First-principles data

Within r2SCAN+rVV10, the Mo4 cluster on a (101)-oriented α-cristobalite SiO<sub>2</sub> substrate with a surface density of 4.9 Si-H/nm² (adsorbed without reacting with the surface) (remark: this method missed its lab check; rests on an intact structure that is metastable against reacting with the surface; the flat form may be barely stable, or a saddle; the heaped form may be barely stable, or a saddle; the flat form isn't level) is found to have an energy of the heaped or upright form less the flat-lying form of -1.10 eV.
Ta 6-atom cluster supported on TiN(111) with a complete O layer occupying the next layer of N sites (adsorbed without reacting with the surface) was studied in PBEsol (remark: the same calculation in r2SCAN+rVV10 missed its lab check; a larger cell may hold a lower, longer shape; rests on an intact structure that is metastable against reacting with the surface; an idealized termination), where its energy of the heaped or upright form less the flat-lying form equals -2.61 eV.
a 2-atom Ru cluster on monolayer MoS2 (unreacted with the surface) was studied in HSE06+D3(BJ)//r2SCAN+rVV10 (remark: the same calculation in r2SCAN+rVV10 missed its lab check; a much lower form may have been missed; rests on an intact structure that is metastable against reacting with the surface; the program warned about an electronic state), where its energy of the heaped or upright form less the flat-lying form equals 1.87 eV.
Al_4/Si(100)-p(2×2), clean, asymmetric dimers (adsorbed without reacting with the surface) was studied in HSE06+D3(BJ)//r2SCAN+rVV10 (remark: the same calculation in r2SCAN+rVV10 missed its lab check; the flat form isn't level), where its energy of the heaped or upright form less the flat-lying form equals 1.67 eV.